DFT results

crystal & symmetry & system & theory & remark & total magnetic moment per atom [μ_B/atom] & measured \\
\hline
C$_{10}$H$_2$CuF$_{12}$O$_4$ & #2 & external pressure of 3 GPa & rVV10 & - & 0.03 & - \\
Mn$_2$GeAl & #123 & - & HSE & - & 1.52 & - \\
Fe6PtPd & Fm-3m & +1.5% uniaxial strain along [001] & WC & - & 2.08 & - \\
CuMnGaS3 & P1 & spins parallel & mBEEF & - & 0.83 & - \\
Mn$_3$Pt & #115 & [100] axis strained uniaxially by -0.8% & GGA-PBEsol & - & 0.00 & - \\
Cu2Sb-type manganese aluminum germanide & #129 & uniaxial strain ∥ [100]: +1%, transverse dimensions constant & optB88-vdW & - & 0.58 & unstrained MnAlGe (Cu2Sb type, P4/nmm): saturation moment per atom = 0.567 μB \\
La$_2$MnCo$_3$P$_4$ & #115 & same cell size and shape as La$_2$MnIr$_3$P$_4$ & HISS & - & 0.65 & - \\
InMgTiCl6 & P312 & - & optB86b-vdW & - & 0.11 & - \\
Mn$_3$PtPd$_2$ & #123 & - & GGA-PBEsol & not the ground state & 2.19 & - \\
Fe$_6$Cu$_3$PdMn$_2$ & #123 & - & GGA-PBEsol & doubtful & 0.92 & - \\
Ir$_4$Co$_5$Ni & #123 & - & BEEF-vdW & - & 0.81 & - \\
GdSb$_2$O$_4$Cl & #123 & - & PBEsol+SOC & - & 0.87 & - \\